Computed values

V$_{2}$AgScO$_{7}$ (C2, #5) | DFT-PBEsol | volume: 14 Å³ per atom